Calculated properties

formula  space group  case  method  remark  result
ZrSn2S5Se  Cm  ultrathin sheet, 1 layer  r2SCAN+D3(BJ)  -  mean electron effective mass 1.17 electron masses
ordered Hf2Ge0.5Si0.5  P4/mcc  vanadium substituting for Hf, 1 in 16  optPBE-vdW  doubtful: it includes the strain energy of another functional's geometry  substitution energy 1.01 eV
Mg4YAu5  P4/mmm  Al_Mg (next to 8 Au and 6 Mg), 1 in 16  SOGGA  -  density of states within about 0.4 eV of the Fermi level 0.385 states/eV per atom
CrFe2Pd8  C2/m  (100)-oriented surface, 13.2 Å film  HSE06 hybrid DFT  not the ground state  density of states within about 0.2 eV of the Fermi level 0.284 states/eV per atom; spin polarisation near the Fermi level -28.73 %; largest spin moment on one atom 3.769 μB
TiTaNbRu3  P4mm  neutral Ta-on-Ti antisite, 24-atom cell  r2SCAN meta-GGA  -  density of states within about 0.4 eV of the Fermi level 0.693 states/eV per atom
Ta2BSe2  -  P substituting for Se in a sheet, 1 in 14  HSE06 hybrid DFT  doubtful  work function 5.26 eV
Cd5S4Se  I-4  (100) surface, 18.6 Å film  HSE06 hybrid DFT  -  ionization potential 6.40 eV
Mn2Co4Ga2C  I4/mmm  -  PBEsol+DMFT  -  largest lasting moment of a d shell in the paramagnet 2.488 μB; largest instantaneous moment of a d shell 2.923 μB
Cu2GeS3  Imm2  (010)-oriented surface, 5.5 Å film  DFT (PBEsol)  -  electron affinity 4.88 eV
ordered GaTe0.5Se0.5  P-6m2  V_Te^0, 32-atom cell  PBEsol+D3(BJ)  -  computed gap between filled and empty levels 0.044 eV
zincblende ZnS  F-43m  Ti_Zn, 1 in 16  r2SCAN meta-GGA  -  lattice constant a 5.409 Å; mean distance from the doped site to its 4 nearest neighbours 2.436 Å; change in volume per atom 1.332 %
rock-salt CaO  Fm-3m  Sc substituting for Ca, 1 in 16  HSE06 hybrid DFT  doubtful  net spin moment of the cell 0.250 μB; largest spin moment on one atom 0.103 μB